Formula, System, Theory, Remark, "Arrhenius activation energy E_a with the adsorbed state as initial state, T = 400 °C [eV]", log10 of the forward rate constant from the adsorbed state (s⁻¹) at 400 °C, "log10 of the forward turnover frequency in s⁻¹ at 400 °C, neglecting the reverse reaction"
bare (110) face of tungsten, "reaction [C4H10O3P]H* + MoO2Cl2 → [C4H10O3P]MoOCl2(OH)* at a full inhibitor layer of butylphosphonic acid (bound by BuPO3H2 → PC4H10O3* + ½ H2; 5.4 per nm²), 1.48 nm² slab cell, gas phase at 10 Pa", transition-state theory on rev-vdW-DF2//r2SCAN+rVV10, "not checked against measurements; the adsorbed precursor is ionized, so this holds only at about one per cell; with estimated vibrations", 0.98, 4.3, -2.2